Simulation summary

Calculations on an O atom (bonded to 2 In and 1 Ga; 3.95 Å from the defect) at an O vacancy holding one H (charge -1; as H on metal; the missing O was bonded to 1 In and 2 Ga; nearest metals Ga at 2.0 Å, Ga at 2.2 Å, In at 2.3 Å, In at 2.8 Å and In at 3.5 Å) in amorphous In-Ga oxide (In:Ga = 1:1) with HSE06 on r2SCAN geometries (remark: such values missed their lab check; a learned potential made the glass; metals trap two of the electrons, and in HSE06 such forms are almost never as stable as charge +1; includes a lasting rearrangement of the glass) yield a NQCC C_Q for ¹⁷O of 5.59 MHz.